Simulation summary

* La₂MgCu₂ [P4/mbm, #127]: r2SCAN meta-GGA states at the Fermi level 0.92 per eV per atom
* CuSnIrS₄ [Imma, #74]: r2SCAN meta-GGA electron mass (along a) 0.45 m_e, electron mass (along c) 0.46 m_e, electron mass (along b) 0.60 m_e
* Sc₄Pd₂PtAg [R-3m, #166]: r2SCAN meta-GGA field gradient Vzz (Pd) -0.77 ×10²¹ V/m², field gradient's asymmetry (Pd) 0.00, quadrupole coupling size (Pd) 12.3 MHz, highest NQR line (Pd) 3.68 MHz, field gradient Vzz (Ag) -1.19 ×10²¹ V/m², field gradient's asymmetry (Ag) 0.00
* CaZn₂GaSi [I-4m2, #119]: r2SCAN meta-GGA nearest neighbours (Zn–Zn) 2.43 Å, nearest neighbours (Zn–Ga) 2.55 Å, nearest neighbours (Zn–Si) 2.55 Å, nearest neighbours (Ca–Zn) 3.11 Å
* YOF [Pnma, #62]: r2SCAN with spin–orbit coupling valence spin splitting 0.00 meV, valence spin splitting coefficient α 0.00 eV Å, conduction spin splitting 0.00 meV, conduction spin splitting coefficient α 0.00 eV Å
* TaNb₅Ru₆ [Immm, #71]: r2SCAN meta-GGA interband ε2 (3 eV) 29, interband ε2 (5 eV) 16
* GeHTe [P-1, #2]: r2SCAN+rVV10 quadrupole coupling size (H) 0.219 MHz, highest NQR line (H) 0.165 MHz, field gradient Vzz (Te) -6.48 ×10²¹ V/m², field gradient's asymmetry (Te) 0.97
* La₆Cu₈P₈O₃ [C222, #21]: r2SCAN meta-GGA states at the Fermi level 0.14 per eV per atom
* Ba₄PbF₁₀ [I4/mmm, #139]: HSE06 hybrid DFT theoretical band gap 5.70 eV
* Re₂SbO₆ [C2/c, #15]: HSE06 hybrid DFT theoretical band gap with spin-orbit coupling 0.00 eV
* Mg₈CuZn₂ [C2/m, #12]: r2SCAN meta-GGA resistivity times mean free path along worst axis 13.4 ×10⁻¹⁶ Ω m²
* Ga₂AlAsTe₃ [Cm, #8]: r2SCAN+rVV10 shifted to the HSE06 gap refractive index at 589 nm (along b) 3.32, refractive index at 589 nm (at 34° from a) 3.70, refractive index at 589 nm (at 43° from c) 3.76